Calculations on V3Os5Si in R-3 with a learned potential, which relaxed it where DFT didn't yield a volume, as a learned potential alone relaxes it of 13.40 Å³ per atom, a formation energy, as a learned potential alone relaxes it of -0.257 eV per atom and an energy above rivals, as a learned potential alone relaxes it of 27 meV per atom.